{"formula": "WCrMn₄", "sg": "F4̄3m", "case": "W_Mn[0] defect, 24-atom supercell, elemental reference states", "xc": "PBEsol", "remark": "doubtful: the cells may differ in a second way, such as a distortion that only some of them made, so their differences needn't come from the stated change", "E_f [eV]": 1.45}
{"formula": "SrAgAl₆", "sg": "P4/mmm", "case": "V_Sr[0] defect, 32-atom supercell, elemental reference states", "xc": "rSCAN", "remark": "doubtful: it includes the strain energy of another functional's geometry", "E_f [eV]": 2.95}
{"formula": "Rh₄NiZnIn₂", "sg": "P4/mmm", "case": "V_Rh[0] defect, 32-atom supercell, elemental reference states", "xc": "r2SCAN", "E_f [eV]": 0.88}
{"formula": "YNiP", "sg": "P6₃/mmc", "case": "V_P[0] defect, 36-atom supercell, elemental reference states", "xc": "r2SCAN", "E_f [eV]": 4.64}
{"formula": "Ti₄Pt₄Ge₃Si", "sg": "R3m", "case": "V_Ge[0] defect (site 3 of 3), 36-atom supercell, elemental reference states", "xc": "PBEsol", "remark": "doubtful", "E_f [eV]": 4.30}
{"formula": "Sr₃HfAl₂O₉", "sg": "P3̄m1", "case": "V_Sr[0] defect (site 2 of 2), 45-atom supercell, elemental reference states", "xc": "SevenNet-l3i5 (machine-learned potential)", "E_f [eV]": 8.39}
{"formula": "CaPbHf₂O₆", "sg": "Imm2", "case": "Ca_Pb[0] defect, 40-atom supercell, elemental reference states", "xc": "r2SCAN", "E_f [eV]": -4.36}
{"formula": "CsBe2I5", "sg": "C2", "case": "neutral I vacancy (site 2 of 3), 32-atom cell, from the pure elements", "xc": "HSE06", "remark": "doubtful: it includes the strain energy of another functional's geometry", "E_f [eV]": 3.28}
{"formula": "Sc₃Fe₄Ge₂Si₂", "sg": "Immm", "case": "V_Sc[0] defect (6-fold site), 33-atom supercell, elemental reference states", "xc": "HSE06", "remark": "not the ground state; doubtful: it includes the strain energy of another functional's geometry", "E_f [eV]": 3.85}
{"formula": "SrGa₆", "sg": "P4/mmm", "case": "Bᵢ[0] defect, 28-atom simulation cell, Ga-rich chemical potentials", "xc": "vdW-DF2", "remark": "doubtful: it includes the strain energy of another functional's geometry", "E_f [eV]": 3.97}
{"formula": "Ba4P2S", "sg": "I41/amd", "case": "neutral F interstitial, 28-atom cell, from the pure elements", "xc": "r2SCAN", "E_f [eV]": -4.08}
{"formula": "Sr3La3ScSe8", "sg": "R-3m", "case": "neutral Se vacancy (5-fold site), 30-atom cell, from the pure elements", "xc": "PBEsol", "E_f [eV]": 4.56}